At the DD-PBE0 on HSE06 geometries level, a pair made of an interstitial Li atom and a Ca dopant on a Ga site in β-gallium(III) oxide (space group C2/m, No. 12) (charge +1, spin 1/2, on the Ga site with 6 O at a mean 2.00 Å, about C1 symmetry, nucleus: Li with 4 O at 1.74 to 2.26 Å and 3 Ga at 2.34 to 2.54 Å, part of the defect, 5.21 Å from the atom with the most spin) shows an isotropic ⁷Li hyperfine coupling a of 0.00 MHz, an axial ⁷Li hyperfine coupling b (A∥ = a + 2b) of 0.19 MHz, a quadrupole coupling eQVzz/h of ⁷Li of -0.45 MHz and a net spin on the atom (in its Voronoi cell) of 0.000 electrons.
According to HISS, a Tc dopant on an Al site in aluminum nitride (total magnetic moment 1 μB for q = +1 and 0 μB for q = 0) (remark: such values missed their lab check) has an emission width at 0 K (electron capture at charge +1) of 0.54 eV and an emission width at 0 K (hole capture at charge 0) of 0.52 eV.